Ni(CO)(ads) → Ni(ads) + CO(ads) on NiSi2(111), Si termination, Si precoverage 10.4 nm⁻², slab cell with a surface area of 1.15 nm² / rev-vdW-DF2 (remark: this method puts whole depositions too far uphill) / reaction energy relative to isolated adsorbed species, without coadsorbate interactions 1.22 eV
the reaction MoOI2* → MoI2* + O* on Si-terminated Mo5Si3(110) / optB88-vdW//rev-vdW-DF2 (remark: this method puts whole depositions too far uphill) / reaction energy relative to isolated adsorbed species, without coadsorbate interactions -0.81 eV
TiN(111), with a full layer of O in the places of the next N, and H on one O in three, reaction O-H* + TiCl4 → O-TiCl3* + HCl (first ligand exchange), in-plane supercell area 0.93 nm² / RPBE//r2SCAN+rVV10 (remark: not checked against measurements; a structure isn't fully relaxed) / E(separated products) − E(separated reactants) 0.45 eV / desorption energy of the gaseous product -0.02 eV
adsorbed HCHO → adsorbed CH2 + adsorbed O on Ir(111) bearing 2.5 Me-amd ligands per nm², 1.61 nm² cell, Me-amd: N,N'-dimethylacetamidinate / r2SCAN+rVV10//rev-vdW-DF2 (remark: not checked against measurements) / reaction energy relative to isolated adsorbed species, without coadsorbate interactions -0.09 eV
CHCHCCHCHCC* dissociation to CHCHCCHCH* + C2* on NiAl(100)-Al / r2SCAN+rVV10//rev-vdW-DF2 (remark: not checked against measurements) / reaction energy relative to isolated adsorbed species, without coadsorbate interactions -0.22 eV
bare GaSb(110), etch step (*F)2GaF2 → the surface without it + GaF3(g) (GaF3 leaving; once the site has reacted with 3 F2), 1.58 nm² cell / rev-vdW-DF2//r2SCAN+rVV10 (remark: not checked against measurements; other bonds change too) / reaction energy to the separated products 1.57 eV
*NH3 → *NH2 + *H on C6H6*-precovered Mo(321), 1.2 C6H6* nm⁻², slab cell with a surface area of 1.67 nm² / r2SCAN+rVV10//rev-vdW-DF2 (remark: not checked against measurements) / reaction energy relative to isolated adsorbed species, without coadsorbate interactions -1.59 eV
the reaction Ru(acac)2(CO)2* → Ru(acac)(CO)2* + acac* on Al/Ru-terminated RuAl(110), acac: acetylacetonate / rev-vdW-DF2 (remark: this method puts whole depositions too far uphill) / reaction energy relative to isolated adsorbed species, without coadsorbate interactions -1.62 eV
elementary step CHNH* → HCN* + H* on the Al/Cu-terminated η2-CuAl(001) surface, with cell axes ordered b < c < a / r2SCAN+rVV10//rev-vdW-DF2 (remark: not checked against measurements) / reaction energy relative to isolated adsorbed species, without coadsorbate interactions 0.89 eV
transfer of one hydrogen atom from AlH(CH3)2* to the surface, leaving Al(CH3)2*, on Al3Sc(111) (Al/Sc-terminated, 8.6 preadsorbed CH3/nm²), slab cell with a surface area of 1.16 nm² / optB88-vdW//rev-vdW-DF2 (remark: this method puts whole depositions too far uphill) / reaction energy relative to isolated adsorbed species, without coadsorbate interactions 0.05 eV
reaction H2* → 2 H* on Al-terminated γ-TiAl(110) precovered with 7.3 I per nm², slab cell with a surface area of 1.37 nm² / rev-vdW-DF2 (remark: not checked against measurements; the surface itself rearranges; the layer rearranges into a lower form than its reference; an adsorbed state may be short-lived; the search may have missed a lower arrangement of the layer; may include a further rebuilding of the surface) / reaction energy relative to isolated adsorbed species, without coadsorbate interactions -1.92 eV
*NH3 + *Cl → *NH2 + *HCl on the mixed Si/Ti-terminated Ti5Si3(0001) surface / RPBE//rev-vdW-DF2 (remark: not checked against measurements; the program warned about an electronic state) / reaction energy relative to isolated adsorbed species, without coadsorbate interactions 2.03 eV